At the ωB97X-D3(BJ) level, the pre-reaction complex of the gas-phase ligand exchange MoO2I2 + AlH(CH3)2 → MoH(O)2I + Al(CH3)2I (singlet) shows a d(Al–I) for the bond formed by the reaction of 4.04 Å and a Mayer bond index of the Al-I bond that the reaction creates of 0.00.
At the ωB97X-D3(BJ) level, the gas-phase reaction AlF3 + HI → AlF2I + HF shows an Al-I bond length in the first product (bond formed by the reaction) of 2.41 Å, a BO_Mayer(Al–I) of the new bond in product 1 of 1.28, a Hirshfeld charge of Al in the first product of 0.67 e, an interatomic distance R(H-F) of the newly created bond in the second product of 0.93 Å and a second-product Mayer bond order for the newly created H–F bond of 0.97.
According to ωB97X-D3(BJ), the TaI5 + AlH3 → TaHI4 + AlH2I ligand-exchange transition state in the gas phase (singlet path, step 2 of 2) has a d(Al–I) for the bond formed by the reaction of 2.58 Å and a Mayer bond index of the Al-I bond that the reaction creates of 0.71.
According to ωB97X-D3(BJ), the TaHI4···AlH2I product complex formed by gas-phase ligand exchange between TaI5 and AlH3 (singlet) has a d(Al–I) for the bond formed by the reaction of 2.48 Å and a Mayer bond index of the Al-I bond that the reaction creates of 1.13.
According to ωB97X-D3(BJ), the MoHI3···AlH2I product complex formed by gas-phase ligand exchange between MoI4 and AlH3 (triplet) has a d(Al–I) for the bond formed by the reaction of 2.46 Å and a Mayer bond index of the Al-I bond that the reaction creates of 1.17.
According to ωB97X-D3(BJ), the pre-reaction complex of the gas-phase ligand exchange MoO2I2 + AlCl3 → MoO2ClI + AlCl2I (singlet) has a d(Al–I) for the bond formed by the reaction of 4.42 Å and a Mayer bond index of the Al-I bond that the reaction creates of 0.00.
According to ωB97X-D3(BJ), the MoH(O)2I···Al(CH3)2I product complex formed by gas-phase ligand exchange between MoO2I2 and AlH(CH3)2 (singlet) has a d(Al–I) for the bond formed by the reaction of 2.76 Å and a Mayer bond index of the Al-I bond that the reaction creates of 0.34.
At the ωB97X-D3(BJ) level, an intermediate complex in the ligand exchange NbI5 + Al(CH3)3 → Nb(CH3)I4 + Al(CH3)2I in the gas phase (singlet, with both the old and the new bonds) shows a d(Al–I) for the bond formed by the reaction of 2.58 Å and a Mayer bond index of the Al-I bond that the reaction creates of 0.55.